Simulation summary

Formula  Space group  System  Method  Result
Y2Ir2Cu  Immm  -  DFT-PBEsol  softest optical mode frequency at q = 0 (negative if unstable) 93.01 cm-1
CsRb2Au3As2  R-3m  -  PET-OMAD-S+D3(BJ) (machine-learned potential)  softest optical mode frequency at q = 0 (negative if unstable) 49.57 cm-1
β-strontium dibromide  -  -  BEEF-vdW  softest optical mode frequency at q = 0 (negative if unstable) 92.00 cm-1
Co2ZnSi2  P4/mbm  -  MACE-MPA-0 (machine-learned potential)  softest optical mode frequency at q = 0 (negative if unstable) 18.42 cm-1
KAgF6  R-3m  -  PET-MAD-S 1.6+D3(BJ) (machine-learned potential)  softest optical mode frequency at q = 0 (negative if unstable) -94.62 cm-1
Rb2CdF2I2  I4/mmm  under biaxial strain of -1% in the (001) plane  SOGGA  softest optical mode frequency at q = 0 (negative if unstable) 36.94 cm-1; average high-frequency dielectric constant 3.479; static refractive index n(0) averaged over directions 1.865; signed birefringence (nε − nω) 0.150
MoSi  P4/nmm  -  HISS  softest optical mode frequency at q = 0 (negative if unstable) 239.1 cm-1
Zr2InAlC  P4/mmm  -  DFT-PBEsol  softest optical mode frequency at q = 0 (negative if unstable) 118.2 cm-1
WMoPt4  P4/mmm  uniaxial strain ε = +0.8% along [001]  DFT-r2SCAN  softest optical mode frequency at q = 0 (negative if unstable) 41.85 cm-1
β-PbO2  P42/mnm  +1% biaxial strain in the (110) plane  DFT-r2SCAN  softest optical mode frequency at q = 0 (negative if unstable) 63.30 cm-1
MgTiRuIr  F-43m  under biaxial strain of -2% in the (111) plane  DFT-PBEsol  softest optical mode frequency at q = 0 (negative if unstable) 164.4 cm-1
dihafnium silicide  I4/mcm  uniaxial strain ε = -2% along [110]  DFT-PBEsol  softest optical mode frequency at q = 0 (negative if unstable) 106.5 cm-1